Computed values

Crystal & Space group & Method & Remark & Change in equilibrium volume relative to rev-vdW-DF2 [%] \\
\hline
ruthenium dioxide (RuO$_2$) & P4$_2$/mnm & RPBE & open d shells are described poorly without a U & 3.5 \\
orthorhombic dinickel silicide & - & optB88-vdW & - & 1.9 \\